| crystal | space group | method | B0 [GPa] |
|---|---|---|---|
| Mg3Ti2AlB12 | P6mm | r²SCAN | 188 |